Simulation summary

formula  case  theory  remark  ¹⁷O quadrupole coupling C_Q (eQV_zz/h) [MHz]
non-crystalline In–Ga–Zn oxide with [In]:[Ga]:[Zn] = 3:1:1  O atom (bonded to 2 In and 1 Ga; 3.48 Å from the defect) at an O vacancy (charge 0; the missing O was bonded to 2 In and 1 Zn; nearest metals In at 1.3 Å, In at 2.2 Å, Zn at 2.8 Å, Ga at 3.2 Å and In at 3.5 Å)  LAK on r²SCAN geometries  such values missed their lab check; a learned potential made the glass; includes a lasting rearrangement of the glass  4.21
reduced-density amorphous InGaZnO4 (ρ = 5.53 g cm⁻³)  O atom (bonded to 1 In, 1 Ga and 1 Zn; 3.42 Å from the defect) at interstitial H (charge +1; as a hydroxyl; nearest metals Zn at 2.5 Å, In at 2.6 Å, In at 2.6 Å, In at 2.7 Å and Ga at 2.9 Å)  HSE06 on r²SCAN geometries  such values missed their lab check; a learned potential made the glass  4.96
amorphous In-Ga-Zn oxide (In:Ga:Zn = 2:1:3)  O atom (bonded to 1 In, 1 Ga and 1 Zn; 3.04 Å from the defect) at interstitial H (charge -1; as a hydroxyl; nearest metals Zn at 2.4 Å, Zn at 2.5 Å, In at 2.6 Å, In at 2.6 Å and In at 2.7 Å)  LAK on r²SCAN geometries  such values missed their lab check; a learned potential made the glass; metals trap two of the electrons, and in HSE06 such forms are almost never as stable as charge +1; includes a lasting rearrangement of the glass  -4.98
non-crystalline In–Ga–Zn oxide with [In]:[Ga]:[Zn] = 1:3:2  O atom (bonded to 1 Ga and 3 Zn; 1.96 Å from the defect) at an O vacancy holding one H (charge -1; as H on metal; the missing O was bonded to 1 In, 1 Ga and 2 Zn; nearest metals Ga at 1.5 Å, Zn at 1.9 Å, Zn at 2.6 Å, In at 2.7 Å and Ga at 3.6 Å)  LAK on r²SCAN geometries  such values missed their lab check; a learned potential made the glass; it may ionize in a larger cell; metals trap two of the electrons, and in HSE06 such forms are almost never as stable as charge +1  3.13